PBEsol predicts that Ta2NbN3 in P-6 has a ρ × λ parallel to the c axis of 35.74 10⁻¹⁶ Ω m², an isotropic Poisson ratio (VRH) of 0.252, an aggregate compressional wave velocity VP of 6.825 km/s, a transverse acoustic velocity vT in polycrystalline form of 3.930 km/s and an elastic Debye temperature θD of 580.0 K. r2SCAN predicts that α-Zr in P63/mmc has a ρ × λ parallel to the c axis of 11.77 10⁻¹⁶ Ω m². PBE predicts that rock-salt TiC (-1.5% uniaxial strain along [111], other dimensions held) has a ρ × λ parallel to the c axis of 20.84 10⁻¹⁶ Ω m², a total energy per atom referenced to zero strain of 3.546 meV/atom and a σ_uniaxial (tensile > 0) of -7.166 GPa. r2SCAN predicts that hcp Mg in P63/mmc has a ρ × λ parallel to the c axis of 9.639 10⁻¹⁶ Ω m². r2SCAN gives TiTaSi2 in P4/mmm (on the lattice of TiTaAl2) a ρ × λ parallel to the c axis of 9.783 10⁻¹⁶ Ω m². PBEsol predicts that TaAl3 in I4/mmm, #139 (on the lattice of HfAl3) has a ρ × λ parallel to the c axis of 37.26 10⁻¹⁶ Ω m². r2SCAN predicts that AlB2-type HfB2 has a ρ × λ parallel to the c axis of 23.61 10⁻¹⁶ Ω m². PBEsol predicts that NiCuAl in I4mm, #107 has a ρ × λ parallel to the c axis of 7.762 10⁻¹⁶ Ω m². PBEsol predicts that NbVC in P3m1, #156 has a ρ × λ parallel to the c axis of 19.94 10⁻¹⁶ Ω m². PBEsol predicts that AlB2-type ZrB2 has a ρ × λ parallel to the c axis of 24.89 10⁻¹⁶ Ω m². r2SCAN gives L12 YIn3 (-1.5% biaxial strain in the (001) plane) a ρ × λ parallel to the c axis of 12.34 10⁻¹⁶ Ω m², a total energy per atom referenced to zero strain of 4.919 meV/atom and a ⟨σ∥⟩ (tension positive) of -2.086 GPa. PBEsol gives B11 TiAg (+1.5% biaxial strain in the (001) plane) a ρ × λ parallel to the c axis of 28.10 10⁻¹⁶ Ω m² and a ⟨σ∥⟩ (tension positive) of 2.072 GPa. optB88-vdW gives Ti2CN in P4/mmm, #123 (1 + 1 superlattice) a ρ × λ parallel to the c axis of 9.058 10⁻¹⁶ Ω m². PBEsol predicts that rock-salt HfC in Fm-3m, #225 (+2% biaxial strain in the (001) plane, other dimensions held) has a ρ × λ parallel to the c axis of 28.88 10⁻¹⁶ Ω m², a total energy per atom referenced to zero strain of 18.27 meV/atom and a ⟨σ∥⟩ (tension positive) of 11.36 GPa. r2SCAN gives NbSiAs in P4/nmm a ρ × λ parallel to the c axis of 60.46 10⁻¹⁶ Ω m². r2SCAN gives Ag2In in R-3m, #166 a ρ × λ parallel to the c axis of 10.19 10⁻¹⁶ Ω m².